Calculated properties

A surface Cu atom (bonded to 9 Cu, and to Cl of the adsorbate; level with the adsorbate-free surface's top heavy atom; one of 5 alike) beside the adsorbed product of the step WCl5 → WCl4* + Cl* on bare Cu(111) (coverage 1.14 per nm²) was studied in RPBE ΔSCF on r²SCAN+rVV10 geometries (remark: its lab check passed, but had no case like this; may be in another magnetic state; the product may have lower forms), where its Cu 2p3/2 binding energy (referenced to the Fermi level, calibrated to one measured line) equals 932.45 eV and its Cu 2p3/2 core-level shift with respect to the substrate line equals -0.36 eV.